[PBE] HfSn3O8 (space group #47) (remark: doubtful: the differences between the cells may be largely numerical noise or rounding): average electron effective mass = 0.24 m0